LDA gives Rh2SnPb3 in Fmm2 (remark: doubtful: it includes the strain energy of another functional's geometry) an energy of mixing from RhSn2 and RhPb2 in the I4/mcm structure of 12.66 meV/atom.